Compound, Case, Method, Remark, Ground-state intrinsic atomic orbital (IAO) charge on the silicon atom [e]
SiO2 on 4H-SiC(0001) and (000-1), Si atom (bonded to 3 O at 1.62 to 1.65 Å; 1.4 Å from the defect's centre; 4.6 Å into the amorphous SiO2 from the interface at the C face (000-1) of 4H-SiC) at an O vacancy (charge 0; 3.8 Å into the amorphous SiO2 from the interface at the C face (000-1) of 4H-SiC) in a stack, HSE06, one small model of the interface, 1.38